[Meep, on r2SCAN+rVV10] RuFe2Te3Se3 [Pmn21], gap: own, wavelength: 365, period: 100, width: 30, height: 150: WGP extinction ratio at 365 nm = 49.6 dB, WGP transmission T (λ = 365 nm) = 60 %
[Meep, on r2SCAN with the gap of HSE06] BiSiSe3 [R-3]: WGP extinction ratio at 365 nm = 47.8 dB, WGP transmission T (λ = 365 nm) = 55 %